PBEsol predicts that rhombohedral ScIn$_{3}$O$_{6}$ [No. 155] (R32 order with 50% unlike pairs) (remark: doubtful: it includes the strain energy of another functional's geometry) has an energy per atom referenced to the R3 atomic arrangement of 0.819 meV per atom. WC predicts that rhombohedral ordered Ga$_{0.5}$Al$_{1.5}$O$_{3}$ [No. 155] (remark: doubtful: it includes the strain energy of another functional's geometry) has an energy per atom referenced to the R3 atomic arrangement of 11.21 meV per atom.